Sr2HfTiO6 (space group Fm-3m), (001) plane strained biaxially by -1% by PET-OMAD-S (machine-learned potential) -> energy relative to the unstrained cell 3.094 meV/atom, mean in-plane stress, positive in tension -3.988 GPa
MoTe2, sheet, -0.5% biaxial strain in its plane by CHGNet 0.3.0 (machine-learned potential) -> energy relative to the unstrained cell 0.533 meV/atom, mean in-plane stress, positive in tension -0.453 N/m